[r²SCAN] IrZn8 (I4/mmm), 193Ir Mössbauer effect: ΔE_Q(Ir) = 0.81 mm/s, main component V_zz of the EFG tensor at Ir = 5.24 ×10²¹ V/m², (V_xx − V_yy)/V_zz at the Ir site = 0.00